Cu3AgO2 (Ibam) was studied in r2SCAN+U, where its shear modulus equals 5 GPa and its Young's modulus equals 13 GPa.